Relaxed structures from a DFT study of W on B's site in Al7BN8 (Cm)

They can include metastable forms and reference structures, such as a clean host or a free molecule. Learned potentials proposed many of the starting structures, and made any amorphous part.

A periodic cell (Al105B14N120W, charge +1, atomic moments summing to 1.8 μB), relaxed in r2SCAN:
240
Lattice="9.7746 -9.1373 5.2844 -9.7746 -9.1373 -5.2844 4.8652 -9.1373 -10.5552" pbc="T T T"
N -1.749 -19.989 -13.257
N -1.75 -16.56 -13.257
Al -4.876 -16.71 -13.151
Al 0.052 -22.889 -13.133
Al 0.051 -13.66 -13.133
N 0.823 -21.366 -12.272
W -2.153 -18.274 -12.301
N 0.465 -18.275 -12.27
N -4.245 -15.221 -12.274
N 0.823 -15.184 -12.272
Al -2.415 -15.094 -12.26
N 2.968 -21.332 -10.671
N 2.969 -15.218 -10.67
N -1.922 -12.177 -10.675
Al -4.915 -15.228 -10.554
Al -0.026 -12.173 -10.55
Al 4.858 -9.137 -10.55
N 3.112 -24.369 -10.527
Al 0.113 -21.331 -10.521
Al 4.864 -21.325 -10.549
N 3.072 -18.275 -10.539
N -1.773 -15.239 -10.534
Al 0.114 -15.218 -10.521
Al 4.864 -15.225 -10.549
N 3.113 -12.18 -10.527
Al 0.055 -18.275 -10.43
N -1.838 -18.274 -10.326
N 5.484 -25.907 -9.634
Al 2.473 -22.882 -9.635
N 5.485 -22.821 -9.629
N 0.625 -19.806 -9.603
Al 2.499 -19.785 -9.625
N 5.462 -19.82 -9.631
Al 2.499 -16.766 -9.625
N -4.296 -16.723 -9.622
N 0.625 -16.743 -9.603
N 5.462 -16.73 -9.631
N -4.281 -13.736 -9.641
Al -2.401 -13.725 -9.636
N 0.592 -13.671 -9.628
Al 2.474 -13.668 -9.636
N 5.485 -13.729 -9.63
N 0.591 -10.681 -9.631
Al 2.464 -10.69 -9.646
N 5.485 -10.642 -9.634
Al -2.426 -16.659 -9.524
Al 4.932 -22.842 -7.855
Al -4.824 -13.702 -7.863
Al 4.933 -13.707 -7.856
Al -4.82 -10.674 -7.866
Al 4.9 -10.702 -7.867
Al 0.058 -10.647 -7.854
N 3.021 -22.969 -7.795
N 7.91 -22.643 -7.796
N 7.902 -19.907 -7.794
Al 0.068 -19.822 -7.824
Al 4.941 -19.783 -7.845
Al 9.82 -19.799 -7.848
N 3.028 -19.674 -7.786
N 3.028 -16.876 -7.786
Al 4.942 -16.768 -7.845
Al 9.82 -16.751 -7.848
Al 0.068 -16.729 -7.825
N 7.902 -16.643 -7.794
N 7.91 -13.907 -7.796
N -1.855 -13.831 -7.795
Al 0.06 -13.714 -7.847
N 3.021 -13.581 -7.795
N -6.737 -10.788 -7.807
N 3.004 -10.796 -7.802
N -1.857 -10.534 -7.8
N 3.004 -7.479 -7.801
N -1.852 -16.599 -7.732
N 0.651 -21.333 -6.975
Al 2.49 -21.324 -6.969
N 5.69 -21.315 -7.009
B 7.328 -21.292 -7.004
N 10.417 -21.302 -6.978
N 0.808 -18.275 -7.005
B 2.444 -18.275 -6.986
N 5.528 -18.275 -6.984
Al 7.365 -18.275 -6.969
N 10.579 -18.275 -7.002
B 7.328 -15.258 -7.004
N -4.076 -15.229 -7.007
B -2.437 -15.227 -6.964
N 0.651 -15.217 -6.975
Al 2.49 -15.226 -6.969
N 5.69 -15.235 -7.01
N 10.417 -15.248 -6.978
Al 7.36 -12.318 -6.976
B -7.318 -12.209 -7.02
N -4.23 -12.189 -7.011
Al -2.392 -12.184 -6.986
N 0.806 -12.18 -7.009
B 2.43 -12.18 -6.996
N 5.529 -12.191 -6.99
N -4.072 -9.137 -7.027
B -2.437 -9.137 -7.011
N 0.652 -9.137 -6.995
Al 2.489 -9.138 -6.979
N 5.539 -9.137 -7.001
N -6.786 -12.224 -5.457
N 2.97 -18.274 -5.396
N 12.737 -18.275 -5.382
N -1.916 -15.22 -5.376
N 7.852 -15.234 -5.391
N 2.962 -12.175 -5.397
N -1.898 -9.137 -5.416
N 2.962 -6.099 -5.397
Al 5.006 -21.319 -5.25
Al 4.869 -18.274 -5.27
Al -0.015 -15.226 -5.262
Al 5.006 -15.229 -5.25
Al 9.749 -15.239 -5.266
Al -4.884 -12.198 -5.3
N -1.753 -12.191 -5.26
Al 0.118 -12.189 -5.254
Al 4.86 -12.183 -5.271
N 8.001 -12.172 -5.25
Al -4.746 -9.138 -5.272
Al -0.007 -9.137 -5.283
Al 0.118 -6.086 -5.254
N 3.131 -21.326 -5.248
Al 0.122 -18.275 -5.242
N 8.008 -18.275 -5.248
Al 9.88 -18.275 -5.25
N 3.131 -15.223 -5.249
N -6.638 -9.137 -5.246
N 3.088 -9.137 -5.238
Al 4.949 -9.136 -5.211
Al -7.288 -10.7 -4.48
Al -7.288 -7.574 -4.48
N 0.609 -19.825 -4.351
Al 2.49 -19.832 -4.366
N 5.49 -19.772 -4.355
Al 7.369 -19.762 -4.359
Al -2.396 -16.783 -4.353
N 5.49 -16.777 -4.355
Al 7.369 -16.787 -4.359
N 0.61 -16.725 -4.351
Al 2.49 -16.717 -4.366
Al 12.239 -16.722 -4.361
N -4.284 -13.682 -4.353
Al -2.398 -13.669 -4.357
N 0.606 -13.729 -4.352
Al 2.484 -13.733 -4.368
N 5.493 -13.675 -4.357
Al 7.372 -13.687 -4.352
N -4.239 -10.692 -4.403
Al -2.367 -10.688 -4.394
N 0.581 -10.637 -4.35
Al 2.462 -10.631 -4.353
N -4.239 -7.583 -4.403
Al -2.368 -7.587 -4.394
N 0.581 -7.638 -4.35
Al 2.461 -7.643 -4.353
N 0.606 -4.546 -4.351
Al 2.483 -4.54 -4.368
N 10.365 -16.732 -4.347
N 10.365 -13.741 -4.344
N 5.479 -10.688 -4.338
Al 7.348 -10.753 -4.24
Al 0.073 -16.763 -2.575
Al 9.833 -16.765 -2.569
Al 4.954 -16.737 -2.581
Al 0.068 -13.693 -2.578
Al 4.95 -13.708 -2.579
Al 9.833 -13.698 -2.563
Al -4.708 -10.754 -2.635
Al 0.044 -10.667 -2.572
Al 4.931 -10.647 -2.556
Al 0.044 -7.607 -2.571
Al 4.931 -7.625 -2.555
Al -4.708 -7.521 -2.636
Al 0.068 -4.582 -2.578
N -1.843 -16.879 -2.512
N 7.917 -16.877 -2.516
N 3.037 -16.623 -2.522
N 3.031 -13.816 -2.531
N -1.848 -13.583 -2.511
N 7.919 -13.58 -2.511
N -1.895 -10.773 -2.517
N 3.019 -10.53 -2.517
N 3.019 -7.744 -2.516
N -1.895 -7.502 -2.517
N -1.849 -4.692 -2.512
N 3.031 -4.458 -2.531
N 7.922 -10.812 -2.448
N 0.664 -18.275 -1.706
Al 2.505 -18.274 -1.714
Al -2.385 -15.237 -1.699
N 0.819 -15.223 -1.737
B 2.456 -15.203 -1.736
N 5.544 -15.222 -1.727
Al 7.383 -15.227 -1.702
N 10.581 -15.231 -1.725
B 12.204 -15.232 -1.711
B -2.428 -12.22 -1.7
N 0.644 -12.177 -1.714
Al 2.487 -12.175 -1.704
N 5.698 -12.181 -1.723
B 7.337 -12.184 -1.68
Al -2.447 -9.137 -1.701
N 0.798 -9.137 -1.731
B 2.438 -9.137 -1.711
N 5.537 -9.137 -1.704
Al 7.377 -9.137 -1.667
B -2.428 -6.055 -1.7
N 0.644 -6.097 -1.714
Al 2.487 -6.099 -1.703
N 0.819 -3.051 -1.737
Al -2.384 -3.037 -1.699
N 2.989 -15.188 -0.173
N 7.858 -12.191 -0.091
N 2.968 -9.137 -0.119
Al 0.118 -15.219 0.017
Al 4.89 -15.214 -0.016
N 8.021 -15.221 0.024
N 3.128 -12.169 0.021
Al 5.006 -12.176 0.031
Al 9.759 -12.186 0.023
Al 0.105 -9.138 0.023
Al 4.871 -9.137 0.013
N 8.02 -9.137 0.049
N 3.128 -6.106 0.021
Al 5.006 -6.098 0.031
Al 0.119 -3.055 0.017
Al 2.498 -13.655 0.907
N 5.49 -13.73 0.931
Al 7.376 -13.743 0.927
Al 2.484 -10.683 0.916
N 5.496 -10.632 0.932
Al 7.378 -10.629 0.932
Al 2.484 -7.591 0.916
N 5.497 -7.642 0.932
Al 2.498 -4.62 0.907
Al 9.848 -10.649 2.71
N 7.931 -10.533 2.772
B 7.344 -9.137 3.569

A periodic cell (Al105B14N120W, charge -1, atomic moments summing to 3.1 μB), relaxed in r2SCAN:
240
Lattice="9.7746 -9.1373 5.2844 -9.7746 -9.1373 -5.2844 4.8652 -9.1373 -10.5552" pbc="T T T"
N -1.674 -20.198 -13.338
N -1.708 -16.4 -13.293
Al -4.872 -16.708 -13.153
Al 0.029 -22.874 -13.124
Al 0.033 -13.678 -13.126
W -2.21 -18.339 -12.432
N 0.853 -21.369 -12.27
N 0.466 -18.283 -12.287
N -4.253 -15.209 -12.274
N 0.844 -15.189 -12.271
Al -2.413 -15.098 -12.25
N 2.984 -21.332 -10.671
N 2.981 -15.219 -10.673
N -1.922 -12.168 -10.669
Al -4.912 -15.228 -10.56
Al 4.87 -15.223 -10.551
Al -0.026 -12.176 -10.553
N 3.118 -24.363 -10.536
Al 0.111 -21.328 -10.529
N 3.079 -18.275 -10.547
N -1.771 -15.211 -10.518
Al 0.108 -15.222 -10.528
N 3.115 -12.187 -10.537
Al 4.866 -9.138 -10.547
Al -0.002 -18.273 -10.446
N -1.821 -18.258 -10.217
N 5.473 -25.905 -9.643
Al 2.479 -22.878 -9.642
N 5.487 -22.822 -9.633
N 0.632 -19.804 -9.618
Al 2.493 -19.782 -9.639
N 5.466 -19.817 -9.635
Al 2.494 -16.767 -9.639
N -4.305 -16.714 -9.622
Al -2.42 -16.67 -9.554
N 0.633 -16.743 -9.617
N 5.465 -16.733 -9.636
N -4.287 -13.728 -9.642
Al -2.405 -13.717 -9.63
N 0.597 -13.673 -9.633
Al 2.477 -13.673 -9.642
N 5.487 -13.729 -9.634
N 0.596 -10.682 -9.638
Al 2.473 -10.697 -9.649
N 5.472 -10.649 -9.645
Al 4.933 -22.841 -7.858
Al 4.936 -19.781 -7.852
Al 4.936 -16.769 -7.851
Al -4.825 -13.695 -7.864
Al 0.058 -13.713 -7.854
Al 4.933 -13.708 -7.859
Al -4.823 -10.668 -7.867
Al 4.906 -10.699 -7.867
Al 0.071 -10.646 -7.857
N 3.02 -22.96 -7.803
N 7.892 -22.604 -7.773
N 7.903 -19.895 -7.8
Al 0.048 -19.823 -7.85
Al 9.818 -19.801 -7.85
N 3.023 -19.669 -7.797
N 3.023 -16.88 -7.796
Al 0.05 -16.726 -7.848
N 7.903 -16.656 -7.8
Al 9.818 -16.75 -7.85
N 7.889 -13.948 -7.77
N -1.855 -13.818 -7.792
N 3.02 -13.589 -7.804
N -6.74 -10.785 -7.83
N 2.995 -10.816 -7.805
N -1.847 -10.532 -7.802
N 2.993 -7.458 -7.804
N -1.87 -16.568 -7.724
N 0.644 -21.327 -6.984
Al 2.484 -21.32 -6.982
N 5.681 -21.306 -7.016
B 7.331 -21.297 -7.017
N 10.414 -21.308 -6.985
N 0.795 -18.275 -7.018
B 2.435 -18.275 -7.001
N 5.525 -18.275 -6.988
Al 7.365 -18.275 -6.971
N 10.578 -18.275 -7.006
B 7.331 -15.252 -7.016
N -4.083 -15.222 -7.004
B -2.437 -15.233 -6.969
N 0.645 -15.221 -6.982
Al 2.485 -15.229 -6.981
N 5.68 -15.244 -7.015
N 10.415 -15.243 -6.985
Al 7.362 -12.308 -6.963
B -7.317 -12.202 -7.012
N -4.232 -12.182 -7.009
Al -2.392 -12.177 -6.982
N 0.804 -12.184 -7.012
B 2.431 -12.175 -7.007
N 5.521 -12.203 -6.992
N -4.054 -9.136 -7.033
B -2.424 -9.136 -7.015
N 0.671 -9.137 -7
Al 2.52 -9.138 -6.98
N 5.428 -9.132 -7.015
N -6.802 -12.203 -5.487
N 2.962 -18.274 -5.407
N 12.736 -18.275 -5.388
N -1.922 -15.214 -5.366
N 7.852 -15.244 -5.383
N 2.962 -12.179 -5.399
N -1.874 -9.134 -5.422
N 2.961 -6.095 -5.4
N 3.126 -21.322 -5.26
Al 5.004 -21.316 -5.258
Al 0.112 -18.274 -5.255
Al 4.864 -18.274 -5.274
Al 9.882 -18.274 -5.251
Al -0.022 -15.223 -5.268
N 3.127 -15.227 -5.26
Al 5.005 -15.231 -5.257
Al 9.748 -15.235 -5.268
Al -4.904 -12.172 -5.297
N -1.744 -12.191 -5.26
Al 0.126 -12.189 -5.257
Al 4.864 -12.181 -5.277
N -6.607 -9.138 -5.304
Al -4.735 -9.138 -5.275
Al 0.013 -9.136 -5.287
Al 0.122 -6.086 -5.256
N 8.008 -18.275 -5.249
N 8.01 -12.203 -5.232
N 3.085 -9.136 -5.226
Al 4.964 -9.136 -5.225
N 0.6 -19.823 -4.361
Al 2.482 -19.831 -4.375
N 5.489 -19.769 -4.358
Al 7.37 -19.762 -4.358
Al -2.401 -16.781 -4.359
N 5.489 -16.779 -4.358
Al 7.37 -16.787 -4.358
N 0.601 -16.726 -4.36
Al 2.483 -16.717 -4.374
N 10.37 -16.73 -4.354
Al 12.247 -16.715 -4.365
N -4.3 -13.669 -4.35
Al -2.41 -13.66 -4.355
N 0.612 -13.731 -4.356
Al 2.49 -13.736 -4.373
N 5.488 -13.681 -4.358
Al -7.277 -10.651 -4.429
N -4.204 -10.686 -4.415
Al -2.351 -10.681 -4.398
Al 2.473 -10.632 -4.353
Al -7.276 -7.632 -4.412
N -4.218 -7.591 -4.405
Al -2.361 -7.592 -4.393
Al 2.472 -7.64 -4.352
N 0.608 -4.543 -4.358
Al 2.486 -4.539 -4.374
Al 7.37 -13.693 -4.346
N 10.374 -13.74 -4.348
N 5.469 -10.694 -4.34
Al 7.356 -10.726 -4.293
N 0.591 -10.639 -4.348
N 0.591 -7.635 -4.348
Al -4.718 -10.773 -2.651
Al 0.071 -16.764 -2.579
Al 9.845 -16.765 -2.573
Al 4.951 -16.742 -2.582
Al 0.073 -13.694 -2.582
Al 4.95 -13.714 -2.579
Al 9.831 -13.698 -2.571
Al 0.047 -10.665 -2.571
Al 4.94 -10.651 -2.565
Al 0.046 -7.61 -2.571
Al 4.938 -7.621 -2.562
Al -4.745 -7.517 -2.64
Al 0.069 -4.582 -2.583
N -1.848 -16.879 -2.518
N 7.927 -16.878 -2.518
N 3.035 -16.626 -2.544
N 3.034 -13.812 -2.537
N -1.84 -13.585 -2.519
N 7.918 -13.593 -2.508
N -1.879 -10.77 -2.522
N 3.024 -10.531 -2.51
N 3.023 -7.742 -2.509
N -1.881 -7.507 -2.52
N -1.844 -4.692 -2.52
N 3.032 -4.464 -2.541
N 7.902 -10.839 -2.45
N 0.66 -18.275 -1.715
Al 2.505 -18.274 -1.728
Al -2.385 -15.232 -1.704
N 0.814 -15.224 -1.747
B 2.458 -15.213 -1.724
N 5.542 -15.228 -1.723
Al 7.383 -15.233 -1.698
N 10.577 -15.227 -1.727
B 12.204 -15.236 -1.722
B -2.423 -12.223 -1.699
N 0.649 -12.178 -1.717
Al 2.492 -12.18 -1.702
N 5.691 -12.187 -1.721
B 7.337 -12.175 -1.69
Al -2.463 -9.139 -1.708
N 0.808 -9.137 -1.733
B 2.444 -9.137 -1.712
N 5.535 -9.136 -1.709
Al 7.377 -9.137 -1.695
B -2.429 -6.058 -1.7
N 0.647 -6.097 -1.717
Al 2.49 -6.093 -1.702
N 0.812 -3.052 -1.749
Al -2.386 -3.043 -1.705
N 2.972 -15.214 -0.192
N 7.852 -12.195 -0.085
N 2.973 -9.137 -0.119
Al 0.131 -15.226 0.014
Al 4.87 -15.239 -0.01
N 8.025 -15.222 0.027
Al 0.007 -12.19 0.005
N 3.122 -12.181 0.027
Al 5 -12.185 0.03
Al 9.752 -12.187 0.015
Al 0.104 -9.138 0.015
Al 4.874 -9.137 0.007
N 8.009 -9.137 0.037
N 3.122 -6.093 0.028
Al 5 -6.088 0.031
Al 0.129 -3.052 0.012
Al 2.502 -13.685 0.917
N 5.475 -13.741 0.932
Al 7.365 -13.749 0.927
Al 2.487 -10.687 0.915
N 5.491 -10.635 0.927
Al 7.373 -10.63 0.925
Al 2.485 -7.587 0.915
N 5.491 -7.638 0.927
Al 2.502 -4.588 0.919
Al 9.845 -10.649 2.705
N 7.926 -10.533 2.766
B 7.344 -9.137 3.569

A periodic cell (Al105B14N120W, charge -3, atomic moments summing to 3.1 μB), relaxed in r2SCAN:
240
Lattice="9.7746 -9.1373 5.2844 -9.7746 -9.1373 -5.2844 4.8652 -9.1373 -10.5552" pbc="T T T"
N -1.648 -20.217 -13.357
N -1.716 -16.43 -13.261
Al -4.871 -16.708 -13.154
Al 0.039 -22.872 -13.133
Al 0.032 -13.676 -13.139
W -2.215 -18.395 -12.426
N 0.865 -21.372 -12.275
N 0.484 -18.29 -12.295
N -4.246 -15.204 -12.284
N 0.843 -15.192 -12.278
Al -2.403 -15.083 -12.252
N -1.942 -12.161 -10.819
N 3 -21.332 -10.684
N 2.99 -15.22 -10.685
N 3.082 -18.27 -10.554
Al -4.891 -15.22 -10.562
N 3.117 -24.371 -10.544
Al 0.12 -21.33 -10.535
Al 0.012 -18.27 -10.457
N -1.774 -15.181 -10.51
Al 0.1 -15.22 -10.535
Al -0.06 -12.178 -10.541
N 3.12 -12.188 -10.548
N -1.807 -18.237 -10.236
Al 2.491 -22.879 -9.654
N 5.489 -22.825 -9.657
Al 2.507 -19.783 -9.65
N 5.471 -19.813 -9.659
Al 2.472 -13.676 -9.656
N 0.598 -10.673 -9.657
Al 2.468 -10.696 -9.663
N 5.473 -25.911 -9.642
N 0.644 -19.805 -9.628
Al 2.498 -16.762 -9.642
N -4.299 -16.712 -9.627
N 0.64 -16.741 -9.623
N 5.466 -16.726 -9.633
N -4.269 -13.722 -9.647
N 0.601 -13.682 -9.649
N 5.499 -13.724 -9.634
Al -2.365 -13.641 -9.594
N 5.483 -10.656 -9.649
Al -2.412 -16.654 -9.55
Al 4.943 -22.841 -7.878
N 7.905 -19.885 -7.851
Al 0.061 -19.822 -7.858
Al 4.946 -19.781 -7.874
Al 9.817 -19.807 -7.861
Al 4.94 -16.767 -7.85
Al 9.823 -16.753 -7.856
Al 0.052 -16.726 -7.85
Al -4.796 -13.702 -7.868
Al 0.015 -13.695 -7.875
Al 4.936 -13.706 -7.858
Al -4.795 -10.665 -7.872
Al 0.031 -10.663 -7.879
Al 4.909 -10.701 -7.866
N 3.029 -22.96 -7.817
N 7.895 -22.618 -7.834
N 3.035 -19.668 -7.81
N 3.029 -16.877 -7.798
N 7.909 -16.654 -7.792
N 7.899 -13.942 -7.769
N 3.028 -13.604 -7.838
N -6.723 -10.797 -7.833
N 3.003 -10.805 -7.84
N 2.996 -7.462 -7.81
N -1.862 -16.615 -7.723
N -1.883 -13.955 -7.722
N -1.869 -10.402 -7.746
N 5.674 -21.305 -7.05
B 7.339 -21.293 -7.062
Al -2.342 -12.18 -7.086
N 0.662 -21.327 -6.991
Al 2.503 -21.319 -6.992
N 10.411 -21.311 -6.986
N 0.81 -18.276 -7.024
B 2.446 -18.269 -7.006
N 5.531 -18.279 -6.999
Al 7.371 -18.29 -6.976
N 10.58 -18.279 -7.014
B -2.425 -15.257 -6.962
B 7.339 -15.256 -7.01
N -4.089 -15.246 -6.997
N 0.644 -15.213 -6.996
Al 2.481 -15.215 -6.983
N 5.689 -15.246 -7.017
N 10.425 -15.244 -6.995
Al 7.362 -12.298 -6.957
B -7.295 -12.205 -7.025
N -4.205 -12.183 -7.023
N 0.808 -12.184 -7.034
B 2.431 -12.178 -7.034
N 5.519 -12.205 -6.982
Al 2.517 -9.154 -6.982
N -4.063 -9.112 -7.031
B -2.417 -9.107 -7.008
N 0.668 -9.146 -7.013
N 5.432 -9.127 -7.018
N -6.782 -12.205 -5.493
N 2.95 -12.182 -5.506
N 2.979 -18.273 -5.416
N 12.745 -18.277 -5.401
N 7.863 -15.252 -5.388
N -1.865 -9.108 -5.399
N 2.976 -6.096 -5.411
N 3.142 -21.32 -5.271
Al 5.03 -21.318 -5.273
Al 0.118 -18.277 -5.265
Al 4.886 -18.282 -5.277
Al 9.875 -18.276 -5.259
N -1.911 -15.24 -5.342
Al -0.008 -15.221 -5.274
N 3.128 -15.212 -5.259
Al 5.005 -15.234 -5.261
Al 9.756 -15.237 -5.277
Al -4.876 -12.175 -5.314
N -1.734 -12.193 -5.306
Al 0.142 -12.19 -5.276
N -6.604 -9.144 -5.299
Al -4.731 -9.133 -5.28
Al 0.027 -9.138 -5.291
Al 0.128 -6.085 -5.265
N 8.004 -18.298 -5.246
Al 4.838 -12.183 -5.247
N 8.024 -12.207 -5.23
N 3.085 -9.152 -5.226
Al 4.962 -9.133 -5.229
N 0.619 -19.822 -4.367
Al 2.505 -19.829 -4.379
N 5.506 -19.775 -4.366
Al -2.396 -16.794 -4.36
N 5.493 -16.781 -4.364
Al 7.375 -16.8 -4.357
N 0.611 -16.734 -4.367
Al 2.495 -16.712 -4.378
N 10.373 -16.731 -4.361
Al 12.249 -16.723 -4.369
N -4.285 -13.67 -4.357
Al -2.389 -13.659 -4.382
N 0.627 -13.729 -4.366
N 5.504 -13.698 -4.367
N 10.387 -13.742 -4.356
Al -7.266 -10.66 -4.436
N -4.187 -10.683 -4.429
Al -2.329 -10.685 -4.427
N 5.486 -10.678 -4.356
N 0.605 -10.643 -4.359
Al -7.272 -7.644 -4.392
N -4.22 -7.583 -4.405
Al -2.36 -7.579 -4.39
N 0.601 -7.627 -4.354
Al 2.484 -7.646 -4.356
N 0.626 -4.544 -4.364
Al 2.509 -4.54 -4.381
Al 7.409 -19.833 -4.327
Al 2.522 -13.686 -4.349
Al 7.375 -13.697 -4.347
Al 2.508 -10.684 -4.327
Al 7.362 -10.713 -4.311
Al -4.693 -10.777 -2.665
Al 0.075 -16.779 -2.586
Al 9.843 -16.768 -2.577
Al 4.949 -16.729 -2.586
Al 0.097 -13.701 -2.593
Al 4.899 -13.673 -2.601
Al 9.843 -13.699 -2.577
Al 0.072 -10.661 -2.584
Al 4.89 -10.697 -2.591
Al 0.051 -7.596 -2.579
Al 4.937 -7.634 -2.564
Al -4.752 -7.524 -2.639
Al 0.077 -4.577 -2.591
N -1.844 -16.894 -2.521
N 7.929 -16.834 -2.52
N 3.036 -16.665 -2.549
N 2.993 -13.954 -2.491
N -1.825 -13.583 -2.532
N 7.937 -13.582 -2.512
N -1.865 -10.775 -2.533
N 7.924 -10.84 -2.465
N 2.988 -10.401 -2.461
N 3.025 -7.703 -2.516
N -1.876 -7.493 -2.521
N -1.837 -4.689 -2.527
N 3.049 -4.454 -2.545
Al 2.545 -12.181 -1.81
N 0.824 -3.053 -1.754
N 0.669 -18.288 -1.717
Al 2.518 -18.292 -1.731
N 0.797 -15.252 -1.748
Al -2.372 -15.234 -1.719
B 2.457 -15.246 -1.728
N 5.532 -15.201 -1.737
Al 7.373 -15.208 -1.705
N 10.588 -15.228 -1.734
B 12.212 -15.239 -1.726
B -2.405 -12.223 -1.714
N 0.677 -12.179 -1.742
N 5.731 -12.19 -1.714
B 7.35 -12.177 -1.703
N 5.526 -9.165 -1.725
Al 7.37 -9.162 -1.705
Al -2.448 -9.14 -1.721
N 0.79 -9.112 -1.734
B 2.444 -9.107 -1.718
B -2.423 -6.064 -1.707
N 0.656 -6.085 -1.72
Al 2.503 -6.076 -1.704
Al -2.391 -3.045 -1.711
N 2.969 -15.246 -0.171
N 7.877 -12.194 -0.085
N 2.973 -9.11 -0.11
Al 0.132 -15.237 0.004
Al 4.868 -15.234 -0.021
N 8.029 -15.211 0.021
Al 0.03 -12.189 -0.025
N 3.132 -12.178 -0.028
Al 5.007 -12.188 0.015
Al 9.771 -12.187 0.01
Al 0.107 -9.127 0.007
Al 4.873 -9.143 -0.007
N 8.015 -9.149 0.03
Al 0.014 -6.079 0.002
N 3.126 -6.088 0.033
Al 5.005 -6.092 0.031
Al 0.132 -3.054 0.006
Al 0.008 -0.008 0.005
Al 2.508 -13.683 0.869
N 5.487 -13.74 0.924
Al 7.372 -13.74 0.921
Al 2.495 -10.683 0.871
N 5.5 -10.64 0.919
Al 7.38 -10.637 0.919
Al 2.49 -7.582 0.924
N 5.495 -7.647 0.923
Al 2.515 -4.582 0.92
Al 9.853 -10.656 2.698
N 7.934 -10.54 2.758
B 7.35 -9.138 3.563
